Simulation summary

With LDA, we obtain for non-centrosymmetric orthorhombic Pca21 ZrO$_{2}$ co-substituted with N on 3.12% of the anion positions and Cl on 3.12% of the anion positions (no applied stress, Zr$_{32}$O$_{60}$N$_{2}$Cl$_{2}$ model cell, single-domain crystal, axis convention: 1 the longest axis, 3 parallel to P on the fluorite-referenced branch) (remark: not checked against measurements) a piezoelectric tensor element e33 of -1.68 C m⁻², a piezoelectric tensor element e31 of -1.20 C m⁻², a piezoelectric tensor element e32 of -1.70 C m⁻², a piezoelectric tensor element e15 of -0.22 C m⁻² and a piezoelectric tensor element e24 of 0.67 C m⁻².
Calculations on wurtzite ZnO with Ca on 25% of the cation sites ((0001) film at +3% biaxial strain, one quasi-random Zn36Ca12O48 cell, single domain) with r²SCAN (remark: not checked against measurements) yield a piezoelectric tensor element e33 of 2.00 C m⁻², a piezoelectric tensor element e31 of -0.39 C m⁻², a piezoelectric tensor element e15 of -0.29 C m⁻² and a clamped-film piezoelectric coefficient e$_{31}$,f of -1.93 C m⁻².
With r2SCAN+rVV10, we obtain for polar Pca2₁ ZrO$_{2}$ with cation-site Al and anion-site Cl fractions of 6.25% and 3.12% respectively (cell and ions relaxed to zero stress, single Zr$_{30}$Al$_{2}$O$_{62}$Cl$_{2}$ SQS cell, single-domain state, 1 along the long axis, 3 along P measured from the fluorite phase) (remark: not checked against measurements) a piezoelectric tensor element e33 of -1.99 C m⁻², a piezoelectric tensor element e31 of -2.59 C m⁻², a piezoelectric tensor element e32 of -2.38 C m⁻², a piezoelectric tensor element e15 of -0.42 C m⁻² and a piezoelectric tensor element e24 of 0.56 C m⁻².
With HSE06, we obtain for wz-GaN:Sr,Ti with 25% Sr and 25% Ti as percentages of all cation sites (stress-free, Ga$_{24}$Sr$_{12}$Ti$_{12}$N$_{48}$ SQS supercell, one configuration, monodomain) (remark: not checked against measurements) a piezoelectric tensor element e33 of 1.08 C m⁻², a piezoelectric tensor element e31 of -0.30 C m⁻², a piezoelectric tensor element e15 of -0.23 C m⁻² and a clamped-film piezoelectric coefficient e$_{31}$,f of -0.82 C m⁻².